First-principles data

Calculations on SiO2/Si(110) interface with a nearby oxygen vacancy (0.2 Å from interface 1 in a-SiO2, coordinated by 2 Si) with HISS (remark: one site in one model; one charge is only metastable; the same calculation in HSE06 missed its lab check) yield a thermodynamic transition level ε(+1/0) relative to the Si valence band maximum of -1.44 eV.
With r²SCAN, we obtain for a Si dangling bond (backed by three Si, a centre of the Pb family) near the interface of HfO2 on SiO2 on Si(110) (depth 0.9 Å in the Si, lower (110) face against SiO2, interface 4) (remark: one site in one model; one charge is only metastable; the same calculation in HSE06 failed its lab check) a thermodynamic transition level ε(+1/0) relative to the Si valence band maximum of -0.06 eV.
With HISS, we obtain for a Si dangling bond (backed by two Si and one O) with B in place of the Si near the interface of Al2O3 on Si(001) (depth 0.6 Å in the Si, lower (001) face against Al2O3, interface 2) (remark: one site in one model; one charge is only metastable; the same calculation in HSE06 missed its lab check) a thermodynamic transition level ε(0/-1) relative to the Si valence band maximum of 1.81 eV and a thermodynamic transition level ε(-1/-2) relative to the Si valence band maximum of 2.23 eV.
Calculations on interstitial H near the interface of Hf0.5Zr0.5O2/SiO2 on Si(001) (6.5 Å into the Si from interface 1, the upper (001) face of Si against SiO2, bonded to 2 Si at charge +1, bonded to 1 Si at charge -1) with TASK (remark: one site in one model; a metastable level in HSE06; its depth differs with its charge; the same calculation in HSE06 missed its lab check) yield a thermodynamic transition level ε(+1/0) relative to the Si valence band maximum of 0.71 eV.
With TASK, we obtain for an N dangling bond (backed by two Si) near the interface of Si3N4 on Si(001) (4.4 Å into the amorphous Si3N4 from interface 1) (remark: one site in one model; one charge is only metastable; the same calculation in HSE06 missed its lab check) a thermodynamic transition level ε(+1/0) relative to the Si valence band maximum of -1.86 eV.
Calculations on V_Si near the Si4O5N2/Si(001) interface (1.8 Å on the Si side of interface 2, site bonded to 4 Si atoms) with HISS (remark: one site in one model; one charge is only metastable; includes a wider rearrangement of the stack; not converged with the cell's size; the same calculation in HSE06 missed its lab check) yield a thermodynamic transition level ε(-1/-2) relative to the Si valence band maximum of 1.62 eV.
With HISS, we obtain for interstitial H near the interface of ZrO2/SiO2 on Si(001) (1.0 Å into the Si from interface 1, the upper (001) face of Si against SiO2, bonded to 2 Si at charge +1, bonded to 1 Zr at charge -1) (remark: one site in one model; one charge is only metastable; a lower state of another sort isn't counted; its depth differs with its charge; the same calculation in HSE06 missed its lab check) a thermodynamic transition level ε(0/-1) relative to the Si valence band maximum of -0.78 eV.
With r²SCAN, we obtain for V_Si near the HfO2/Si(001) interface (8.5 Å inside the Si from Si/HfO2 interface 1 (top (001) face of Si), site with 4 bonds to Si) (remark: one site in one model; the defect moves or rebonds away from this site; not converged with the cell's size; the same calculation in HSE06 missed its lab check) a thermodynamic transition level ε(0/-1) relative to the Si valence band maximum of 0.44 eV.
Calculations on a Si vacancy near the heterointerface of Si0.75Ge0.25 coherently grown on Si(001) (distance into Si0.75Ge0.25 from interface 1: 0.7 Å, first coordination shell of 1 Ge and 3 Si) with HSE (remark: one site in one model; one charge is only metastable; this method missed its lab check) yield a thermodynamic transition level ε(+1/0) relative to the Si valence band maximum of 0.13 eV and an E_c − E(+1/0), Si of 1.00 eV.
Calculations on a Si dangling bond (backed by three Si) near the interface of Al2O3/SiO2 on Si(001) (0.7 Å into the Si from interface 4, the lower (001) face of Si against SiO2) with r²SCAN (remark: one site in one model; the same calculation in HSE06 failed its lab check) yield a thermodynamic transition level ε(0/-1) relative to the Si valence band maximum of 0.62 eV.